Calculated properties

diamond cubic Si (Fd-3m), interstitial Y, charge +1, spin 1, about C3v symmetry, nucleus: Si with 4 Si at 2.34 to 2.54 Å and 1 Y at 2.82 Å, 2.82 Å from the atom with the most spin, mean of 3 alike by DFT-HSE06 (remark: the ground state is unsure; the isotropic part lacks core polarization) -> principal ²⁹Si hyperfine value (smallest in size) -1.87 MHz, principal ²⁹Si hyperfine value (middle in size) 3.55 MHz, principal ²⁹Si hyperfine value (largest in size) 4.53 MHz
beta-Si3N4 (P63/m), B on Si's site next to O on N's site, charge -1, spin 1/2, on the N site with 3 Si at a mean 1.74 Å, about C1 symmetry, nucleus: Si with 4 N at 1.71 to 1.74 Å, 4.56 Å from the atom with the most spin by DFT-HSE06 (remark: this charge is never the stable one; the isotropic part lacks core polarization) -> principal ²⁹Si hyperfine value (smallest in size) -41.8 MHz, principal ²⁹Si hyperfine value (middle in size) -42.0 MHz, principal ²⁹Si hyperfine value (largest in size) -48.8 MHz
alpha-quartz SiO2, (Al_{Si} + B_{Si}) complex, charge -1, spin 1/2, about C1 symmetry, nucleus: Si with 4 O at 1.60 to 1.62 Å, 3.61 Å from the atom with the most spin by DFT-HSE06 (remark: HSE06, which gave the structure, may spread the hole too far; the isotropic part lacks core polarization) -> principal ²⁹Si hyperfine value (smallest in size) 0.39 MHz, principal ²⁹Si hyperfine value (middle in size) 2.19 MHz, principal ²⁹Si hyperfine value (largest in size) 2.49 MHz
4H-SiC (P63mc, no. 186), V_{Si}, 4H polytype, charge -1, spin 3/2, on the hexagonal site of Si, about C3v symmetry, nucleus: Si with 4 C at 1.84 to 1.90 Å, 1.84 Å from the atom with the most spin, mean of 3 alike by DFT-HSE06 (remark: the isotropic part lacks core polarization) -> principal ²⁹Si hyperfine value (smallest in size) 7.85 MHz, principal ²⁹Si hyperfine value (middle in size) 8.14 MHz, principal ²⁹Si hyperfine value (largest in size) 8.42 MHz